## Ag-Cu-Sn compound Ag<sub>5</sub>CuSn<sub>2</sub> (space group Pmm2, no. 25)
PBE results
lattice constant a: 4.791 Å
lattice constant b: 5.927 Å
lattice constant c: 5.264 Å
density: 9.336 g/cm³
mean distance to the nearest neighbour: 2.920 Å